Compound, Space group, Method, Elastic modulus C44 [GPa], ν (Hill average), Aggregate compressional wave velocity VP [km s⁻¹], S-wave velocity of the polycrystalline material [km s⁻¹], θD from the mean sound velocity [K]
In2Te5, "I4/m, #87", GGA-PBEsol, 12.36, 0.197, 2.571, 1.580, 162.0
V2MnCoSb2, "R3m, #160", PET-OMat-S (machine-learned potential), 71.32, 0.283, 5.090, 2.801, 365.2